Computed values

Task: estimate the r²SCAN+rVV10 result for a neutral vacant O site (site 1 of 3) in Cr3 Li1 O8 (Pnnm, orthorhombic) (48-atom cell, chemical potentials of the pure elements) (remark: not the ground state; doubtful: it includes the strain energy of another functional's geometry).
Answer: formation enthalpy 4.09 eV

Task: estimate the PET-OMAD-S (machine-learned potential) result for a (010)-oriented surface of Ag1 Au2 (Immm, orthorhombic) (8.2 Å slab).
Answer: E_surf 1.18 J/m2

Q: What does DFT (PBEsol) give for a Ga-on-Si substitution in Si3 Ti5 (P63/mcm, hexagonal) (1 out of 12)?
A: The unit-cell edge length a is 7.411 Å, the lattice constant c is 5.083 Å, the mean dopant–neighbour distance over the 11 closest atoms is 2.723 Å and the relative change in volume per atom is 0.517 %.

Q: What does DFT (PBE) give for a neutral N vacancy (site 1 of 2) in beta-Si3N4 (P63/m) (42-atom cell)?
A: The calculated widest band gap in the vicinity of the Fermi level is 2.346 eV and the calculated occupied-unoccupied gap is 0.000 eV.
In the lab, undoped Si3N4 (γ, spinel, Fd-3m) shows a band gap of 5.05 eV (direct).